Compound, System, Functional, Remark, Result
wet-etch step in which HCl in water breaks the Ti-O bond of the TiO₂ cluster model Ti(OH)₂F-OTi(OH)₃, "3 further explicit waters, etchant at 1 mol/L, its parts already together, a path on which the metal first binds the new group", LC-ωPBE-D3(BJ)/SMD//B3LYP-D4, "this method missed its lab check; the metal has fewer neighbors than in many solids, so may react far more easily than its film; the metal may hold too few waters; ωB97M-V's barriers on metals are below measured ones; forms with a further bridge, which can be much lower, were left out", Gibbs free energy barrier at 25 °C (largest rise from the reactants or any preceding minimum) 29.0 kJ/mol; log10 of the per-bond transition state theory rate in s⁻¹ at 25 °C with 1 M preformed etchant complex 7.7
the aqueous cleavage of the Si-O bond of Si(OSiH3)2F-OSiH3 (a cluster model of SiO2) by HCl, "3 further explicit waters, etchant at 1 mol/L, its parts already together, associative path", LC-ωPBE-D3(BJ)/SMD//B3LYP-D4, this method missed its lab check, Gibbs free energy barrier at 25 °C (largest rise from the reactants or any preceding minimum) 89.0 kJ/mol; log10 of the per-bond transition state theory rate in s⁻¹ at 25 °C with 1 M preformed etchant complex -2.8
the aqueous cleavage of the Ti-N bond of Ti(OH)3-NHTi(OH)3 (a cluster model of the oxidised surface of a nitride of Ti) by NH3, "3 further explicit waters, etchant at 1 mol/L, a path on which the metal first binds the new group", PBE0-D3(BJ)/SMD//B3LYP-D4, "this method missed its lab check; the metal has fewer neighbors than in many solids, so may react far more easily than its film; the metal may hold too few waters; ωB97M-V's barriers on metals are below measured ones; forms with a further bridge, which can be much lower, were left out", Gibbs free energy barrier at 25 °C (largest rise from the reactants or any preceding minimum) 42.8 kJ/mol; log10 of the reaction rate per bond in 1/s from the Eyring equation at 25 °C with 1 M etchant 5.3
the aqueous cleavage of the Hf-O bond of Hf(OH)3-OY(OH)2(H2O) (a cluster model of doped or mixed HfO2) by acid hydrolysis with H3O⁺, "3 further explicit waters, etchant at 1 mol/L, hydrolysis", PBE0-D3(BJ)/SMD//B3LYP-D4, "this method missed its lab check; the metal has fewer neighbors than in many solids, so may react far more easily than its film; the metal may hold too few waters; ωB97M-V's barriers on metals are below measured ones; forms with a further bridge, which can be much lower, were left out", Gibbs free energy barrier at 25 °C (largest rise from the reactants or any preceding minimum) 38.2 kJ/mol; log10 of the reaction rate per bond in 1/s from the Eyring equation at 25 °C with 1 M etchant 6.1
the aqueous cleavage of the Ge-O bond of GeCl2(OH)-OGeH3 (a cluster model of GeO2) by OH⁻, "3 further explicit waters, etchant at 1 mol/L, associative path", ωB97M-V/SMD//B3LYP-D4, this method missed its lab check, Gibbs free energy barrier at 25 °C (largest rise from the reactants or any preceding minimum) 57.5 kJ/mol; log10 of the reaction rate per bond in 1/s from the Eyring equation at 25 °C with 1 M etchant 2.7
F⁻-induced Si–N bond scission in Si(NH₂)(OH)₂-NHSiH₃ (a cluster representing silicon nitride) in water, "3 further explicit waters, etchant at 1 mol/L, associative path", LC-ωPBE-D3(BJ)/SMD//B3LYP-D4, this method missed its lab check; ωB97M-V's Si-N barriers are far below those from measured etch rates, Gibbs free energy barrier at 25 °C (largest rise from the reactants or any preceding minimum) 72.6 kJ/mol; log10 of the reaction rate per bond in 1/s from the Eyring equation at 25 °C with 1 M etchant 0.1
aqueous oxidation of the Si-H bond of Si-H on the dimer of a nine-atom cage cut from Si(100) and capped with H (a cluster model of silicon) by H2O2, "3 further explicit waters, etchant at 1 mol/L, multistep oxidation", LC-ωPBE-D3(BJ)/SMD//B3LYP-D4, this method missed its lab check, Gibbs free energy barrier at 25 °C (largest rise from the reactants or any preceding minimum) 160.2 kJ/mol; log10 of the reaction rate per bond in 1/s from the Eyring equation at 25 °C with 1 M etchant -15.3
"Ti-O bond breaking by acid hydrolysis (H₃O⁺, aqueous) in the Ti(OH)₃-OTi(OH)₃ cluster model of TiO₂", "3 further explicit waters, etchant at 1 mol/L, hydrolysis", r2SCAN-D4/SMD//B3LYP-D4, "this method missed its lab check; the metal has fewer neighbors than in many solids, so may react far more easily than its film; the metal may hold too few waters; ωB97M-V's barriers on metals are below measured ones; forms with a further bridge, which can be much lower, were left out", Gibbs free energy barrier at 25 °C (largest rise from the reactants or any preceding minimum) 38.1 kJ/mol; log10 of the reaction rate per bond in 1/s from the Eyring equation at 25 °C with 1 M etchant 6.1
wet-etch step in which aqueous OH⁻ breaks the Si-Ge bond of the SiGe cluster model Si(GeH₃)₂F-GeH₃, "3 further explicit waters, etchant at 1 mol/L, associative path", PBE0-D3(BJ)/SMD//B3LYP-D4, this method missed its lab check; ωB97M-V's barriers for Ge and SiGe are far above those from measured etch rates, Gibbs free energy barrier at 25 °C (largest rise from the reactants or any preceding minimum) 36.9 kJ/mol; log10 of the reaction rate per bond in 1/s from the Eyring equation at 25 °C with 1 M etchant 6.3
HF-assisted hydrolysis of the Si–N bond in the silicon nitride cluster model SiF₃-NHSiH₃ in aqueous solution, "3 further explicit waters, etchant at 1 mol/L, an alternative to the lowest path found, associative path", DLPNO-CCSD(T)/CBS//B3LYP-D4 plus ωB97M-V/SMD solvation, "this method missed its lab check; rough, as a constrained structure stands in for a saddle; ωB97M-V's Si-N barriers are far below those from measured etch rates", Gibbs free energy barrier at 25 °C (largest rise from the reactants or any preceding minimum) 74.6 kJ/mol
"aqueous cleavage of the Si-O bond of Si(OH)-O at a corner of the cube Si8O12, whose other corners bear H (a cluster model of SiO2) by water", "3 further explicit waters, in pure water, an alternative to the lowest path found, associative path", r2SCAN-D4/SMD//B3LYP-D4, this method missed its lab check, Gibbs free energy barrier at 25 °C (largest rise from the reactants or any preceding minimum) 91.4 kJ/mol
Ge–H oxidation in Ge(SiH₃)₂F–H (SiGe cluster model) by H₂O₂(aq), "3 further explicit waters, etchant at 1 mol/L, multistep oxidation", r2SCAN-D4/SMD//B3LYP-D4, this method missed its lab check; ωB97M-V's barriers for Ge and SiGe are far above those from measured etch rates, Gibbs free energy barrier at 25 °C (largest rise from the reactants or any preceding minimum) 98.4 kJ/mol; log10 of the reaction rate per bond in 1/s from the Eyring equation at 25 °C with 1 M etchant -4.5
wet-etch step in which aqueous HF₂⁻ breaks the Si-O bond of the SiO₂ cluster model Si(OH)₃-OSiH₃, "3 further explicit waters, etchant at 1 mol/L, associative path", LC-ωPBE-D3(BJ)/SMD//B3LYP-D4, this method missed its lab check, Gibbs free energy barrier at 25 °C (largest rise from the reactants or any preceding minimum) 51.4 kJ/mol; log10 of the reaction rate per bond in 1/s from the Eyring equation at 25 °C with 1 M etchant 3.8
wet-etch step in which HBr in water breaks the Ge-O bond of the GeO₂ cluster model Ge(OH)₃-OGe(OH)₃, "3 further explicit waters, etchant at 1 mol/L, its parts already together, associative path", r2SCAN-D4/SMD//B3LYP-D4, this method missed its lab check, Gibbs free energy barrier at 25 °C (largest rise from the reactants or any preceding minimum) 40.0 kJ/mol; log10 of the per-bond transition state theory rate in s⁻¹ at 25 °C with 1 M preformed etchant complex 5.8
H₃PO₄ pathway for Si–N cleavage of the SiO_xN_y model cluster Si(OSiH₃)(NH₂)₂-NHSiH₃ in water, "3 further explicit waters, etchant at 1 mol/L, an alternative to the lowest path found, associative path", r2SCAN-D4/SMD//B3LYP-D4, "this method missed its lab check; rough, as a constrained structure stands in for a saddle; ωB97M-V's Si-N barriers are far below those from measured etch rates", Gibbs free energy barrier at 25 °C (largest rise from the reactants or any preceding minimum) 55.1 kJ/mol
"Si nitride Si-N scission by H₃PO₄ (Si(NH₂)₂F-NHSiH₃ cluster, aqueous phase)", "6 further explicit waters, etchant at 1 mol/L, associative path", LC-ωPBE-D3(BJ)/SMD//B3LYP-D4, "this method missed its lab check; probably overstates the barrier, as another protonated group would leave first; ωB97M-V's Si-N barriers are far below those from measured etch rates", Gibbs free energy barrier at 25 °C (largest rise from the reactants or any preceding minimum) 39.4 kJ/mol; log10 of the reaction rate per bond in 1/s from the Eyring equation at 25 °C with 1 M etchant 5.9
"Ta-O bond breaking by acid hydrolysis (H₃O⁺, aqueous) in the TaO(OH)₂-OTaO(OH)₂ cluster model of Ta₂O₅", "no further explicit waters, etchant at 1 mol/L, hydrolysis", ωB97M-V/SMD//B3LYP-D4, "this method missed its lab check; the metal has fewer neighbors than in many solids, so may react far more easily than its film; the metal may hold too few waters; with so few waters the separated reactants lie too high, so the etchant seems too reactive; ωB97M-V's barriers on metals are below measured ones; forms with a further bridge, which can be much lower, were left out", Gibbs free energy barrier at 25 °C (largest rise from the reactants or any preceding minimum) 59.3 kJ/mol; log10 of the reaction rate per bond in 1/s from the Eyring equation at 25 °C with 1 M etchant 2.4
wet chemical oxidation of the Ge-Si bond in SiGe (cluster model GeH(SiH₃)(OH)-SiH₃) by aqueous H₂O₂, "3 further explicit waters, etchant at 1 mol/L, multistep oxidation", ωB97M-V/SMD//B3LYP-D4, this method missed its lab check; ωB97M-V's barriers for Ge and SiGe are far above those from measured etch rates, "Gibbs free energy barrier at 25 °C (largest rise from the reactants or any preceding minimum) 87.0 kJ/mol; log10 of the reaction rate per bond in 1/s from the Eyring equation at 25 °C with 1 M etchant -2.5; log10 of the bimolecular Eyring rate constant per bond (L mol⁻¹ s⁻¹, 25 °C, dilute limit) -2.5"
the aqueous cleavage of the Ga-N bond of Ga(OH)2(H2O)-NHGa(OH)2(H2O) (a cluster model of GaN) by Cl⁻, "3 further explicit waters, etchant at 1 mol/L, a path on which the metal first binds the new group", PBE0-D3(BJ)/SMD//B3LYP-D4, "this method missed its lab check; the metal has fewer neighbors than in many solids, so may react far more easily than its film; the metal may hold too few waters; ωB97M-V's barriers on metals are below measured ones; forms with a further bridge, which can be much lower, were left out", Gibbs free energy barrier at 25 °C (largest rise from the reactants or any preceding minimum) 56.9 kJ/mol; log10 of the reaction rate per bond in 1/s from the Eyring equation at 25 °C with 1 M etchant 2.8
aqueous cleavage of the Si-O bond of Si(OPO(OH)2)(OSiH3)2-OSiH3 (a cluster model of SiO2) by H3PO4, "3 further explicit waters, etchant at 1 mol/L, associative path", LC-ωPBE-D3(BJ)/SMD//B3LYP-D4, this method missed its lab check, Gibbs free energy barrier at 25 °C (largest rise from the reactants or any preceding minimum) 43.4 kJ/mol; log10 of the reaction rate per bond in 1/s from the Eyring equation at 25 °C with 1 M etchant 5.2
aqueous cleavage of the B-O bond of [B(OH)F2-OSiH3]⁻ (a cluster model of borosilicate glass) by water, "3 further explicit waters, in pure water, dissociative path", ωB97M-V/C-PCM//B3LYP-D4, "this method missed its lab check; rough, as its top isn't a saddle", "Gibbs free energy barrier at 25 °C (largest rise from the reactants or any preceding minimum) 104.8 kJ/mol; log10 k (Eyring, per bond, k in s⁻¹, 25 °C, pure water) -5.6"
Ge-Ge bond oxidation by aqueous peracetic acid (Ge cluster model GeHF₂-GeH₃), "3 further explicit waters, etchant at 1 mol/L, an alternative to the lowest path found, one-step oxidation", ωB97M-V/SMD//B3LYP-D4, "this method missed its lab check; probably too high, as this functional overestimates saddles with a long O-O bond; ωB97M-V's barriers for Ge and SiGe are far above those from measured etch rates", Gibbs free energy barrier at 25 °C (largest rise from the reactants or any preceding minimum) 122.3 kJ/mol
Si–O bond cleavage in Si(OSiH₃)₂F-OSiH₃ (a cluster model of SiO₂) by H₂O₂ in aqueous solution with the reagent's O–O bond left intact, "3 further explicit waters, etchant at 1 mol/L, associative path", ωB97M-V/C-PCM//B3LYP-D4, this method missed its lab check, Gibbs free energy barrier at 25 °C (largest rise from the reactants or any preceding minimum) 80.9 kJ/mol; log10 of the reaction rate per bond in 1/s from the Eyring equation at 25 °C with 1 M etchant -1.4
the aqueous cleavage of the Ge-Ge bond of GeH(SiH3)2-GeH3 (a cluster model of SiGe) by water, "3 further explicit waters, in pure water, an alternative to the lowest path found, direct path with no adduct", ωB97M-V/C-PCM//B3LYP-D4, this method missed its lab check; a structure keeps a stray imaginary mode; ωB97M-V's barriers for Ge and SiGe are far above those from measured etch rates, Gibbs free energy barrier at 25 °C (largest rise from the reactants or any preceding minimum) 202.6 kJ/mol
Sn–O bond cleavage in Sn(OH)₃-OSn(OH)₃ (a cluster model of SnO₂) by H₂O₂ in aqueous solution with the reagent's O–O bond left intact, "3 further explicit waters, etchant at 1 mol/L, a path on which the metal first binds the new group", ωB97M-V/C-PCM//B3LYP-D4, "this method missed its lab check; the metal has fewer neighbors than in many solids, so may react far more easily than its film; the metal may hold too few waters; ωB97M-V's barriers on metals are below measured ones; forms with a further bridge, which can be much lower, were left out", Gibbs free energy barrier at 25 °C (largest rise from the reactants or any preceding minimum) 57.6 kJ/mol; log10 of the reaction rate per bond in 1/s from the Eyring equation at 25 °C with 1 M etchant 2.7
"reaction Si(OH)₃-SiH₃ + HCl (Si-Si cleavage, aqueous, Si cluster model)", "3 further explicit waters, etchant at 1 mol/L, its parts already together, direct path with no adduct", r2SCAN-D4/SMD//B3LYP-D4, this method missed its lab check, Gibbs free energy barrier at 25 °C (largest rise from the reactants or any preceding minimum) 125.2 kJ/mol; log10 of the per-bond transition state theory rate in s⁻¹ at 25 °C with 1 M preformed etchant complex -9.1
"aqueous oxidation of the Si-Ge bond of SiH-Ge at a corner of a ten-atom cage cut from silicon and capped with H, as on a (111) face, with Si elsewhere (a cluster model of SiGe) by H2O2", "3 further explicit waters, etchant at 1 mol/L, an alternative to the lowest path found, one-step oxidation", PBE0-D3(BJ)/SMD//B3LYP-D4, this method missed its lab check; ωB97M-V's barriers for Ge and SiGe are far above those from measured etch rates, Gibbs free energy barrier at 25 °C (largest rise from the reactants or any preceding minimum) 123.0 kJ/mol
aqueous cleavage of the Si-N bond of Si(NH2)3-N(SiH3)2 (a cluster model of silicon nitride) by HO2⁻ (keeping its O-O bond), "3 further explicit waters, etchant at 1 mol/L, associative path", ωB97M-V/SMD//B3LYP-D4, this method missed its lab check; ωB97M-V's Si-N barriers are far below those from measured etch rates, "Gibbs free energy barrier at 25 °C (largest rise from the reactants or any preceding minimum) 72.8 kJ/mol; log10 of the reaction rate per bond in 1/s from the Eyring equation at 25 °C with 1 M etchant 0.0; log10 of the bimolecular Eyring rate constant per bond (L mol⁻¹ s⁻¹, 25 °C, dilute limit) 0.0"
"Si(GeH₃)₂(OH)-H + OH⁻ (aqueous Si-H cleavage, SiGe cluster model)", "3 further explicit waters, etchant at 1 mol/L, associative path", ωB97M-V/SMD//B3LYP-D4, this method missed its lab check, "Gibbs free energy barrier at 25 °C (largest rise from the reactants or any preceding minimum) 57.9 kJ/mol; log10 of the reaction rate per bond in 1/s from the Eyring equation at 25 °C with 1 M etchant 2.7; log10 of the bimolecular Eyring rate constant per bond (L mol⁻¹ s⁻¹, 25 °C, dilute limit) 5.3"
Si–N hydrolysis of SiH(NH₂)₂-NHSiH₃ (H-rich nitride/polysilazane cluster model) in pure water, "3 further explicit waters, in pure water, associative path", PBE0-D3(BJ)/SMD//B3LYP-D4, this method missed its lab check; ωB97M-V's Si-N barriers are far below those from measured etch rates, "Gibbs free energy barrier at 25 °C (largest rise from the reactants or any preceding minimum) 67.4 kJ/mol; log10 k (Eyring, per bond, k in s⁻¹, 25 °C, pure water) 1.0"
the aqueous cleavage of the Si-N bond of Si(NH2)F2-NHSiH3 (a cluster model of silicon nitride) by H3PO4, "3 further explicit waters, etchant at 1 mol/L, an alternative to the lowest path found, associative path", r2SCAN-D4/SMD//B3LYP-D4, this method missed its lab check; the vibrations don't confirm a saddle; ωB97M-V's Si-N barriers are far below those from measured etch rates, Gibbs free energy barrier at 25 °C (largest rise from the reactants or any preceding minimum) 39.3 kJ/mol
Si-O bond breaking by HF₂⁻ in the water-solvated Si(CH₃)(OH)₂-OSiH₃ cluster model of a low-permittivity organosilicate, "3 further explicit waters, etchant at 1 mol/L, associative path", ωB97M-V/C-PCM//B3LYP-D4, this method missed its lab check, Gibbs free energy barrier at 25 °C (largest rise from the reactants or any preceding minimum) 59.8 kJ/mol; log10 of the reaction rate per bond in 1/s from the Eyring equation at 25 °C with 1 M etchant 2.3